gaseous GaC6H13O3, the monomer of Ga2(C4H7O3)2(Me)4 (C4H7O3 has SMILES COC(=O)C(C)[O-]), from the crystal with space group P21, 2 formula units per primitive cell by rev-vdW-DF2 -> magnitude of the molecular dipole 4.23 D, smallest harmonic vibrational wavenumber ν̃_min 39 cm^-1
gaseous Ga(CH3)2Br by ωB97X-D3(BJ) -> electric dipole magnitude 2.99 D
gaseous Ta(SiHClCH3)(CH3)2Cl2 by ωB97X-D3(BJ) -> electric dipole magnitude 1.39 D
gaseous CoCp(CO)(OH2), name: aqua(carbonyl)(cyclopentadienyl)cobalt by ωB97M-V without VV10//ωB97X-D3(BJ) (remark: a ground state's spin is unsure) -> permanent dipole moment (PDM) 3.70 D
gaseous Ga2(C5H4N)2(Me)4 (C5H4N has SMILES [c-]1ccccn1), from the crystal with space group C2/c, 4 formula units per primitive cell, an ordered model of a disordered crystal by rev-vdW-DF2 -> magnitude of the molecular dipole 3.12 D, smallest harmonic vibrational wavenumber ν̃_min 26 cm^-1, Ga-C bond length (avg.) 2.003 Å, Ga-N bond length (avg.) 2.072 Å
gaseous LaCp2H, name: bis(cyclopentadienyl)hydridolanthanum by ωB97M-V without VV10//ωB97X-D3(BJ) -> permanent dipole moment (PDM) 3.77 D
gaseous Ta(PH2)F4 by ωB97X-D3(BJ) -> electric dipole magnitude 0.95 D
gaseous CoH(CH3O)(CO)3 by ωB97X-D3(BJ) -> electric dipole magnitude 1.83 D
gaseous Ti(CF3)4, name: tetrakis(trifluoromethyl)titanium by ωB97M-V without VV10//ωB97X-D3(BJ) -> permanent dipole moment (PDM) 0.08 D
gaseous AlC9H23N2, the monomer of Al2(tBu)4(CH5N2)2 (CH5N2 has SMILES CN[NH-]), from the crystal with space group P21/c, 4 formula units per primitive cell, hypothetical packing copied from the Ga analogue by rev-vdW-DF2 -> magnitude of the molecular dipole 2.94 D
gaseous Sc(acac)2I, acac: acetylacetonate by ωB97X-D3(BJ) -> electric dipole magnitude 5.30 D
gaseous Be4(NO3)6O, from the crystal with space group P3, 3 formula units per primitive cell by rev-vdW-DF2 -> magnitude of the molecular dipole 0.02 D, smallest harmonic vibrational wavenumber ν̃_min 34 cm^-1, Be-O bond length (avg.) 1.637 Å
gaseous HfH(MeCp)(CH3)2 by ωB97X-D3(BJ) -> electric dipole magnitude 1.97 D
gaseous RhH(EtCp)F(CO) by ωB97X-D3(BJ) -> electric dipole magnitude 4.86 D
gaseous Cr(C2H4)(CO)4, name: tetracarbonyl(ethylene)chromium by ωB97M-V without VV10//ωB97X-D3(BJ) -> permanent dipole moment (PDM) 3.28 D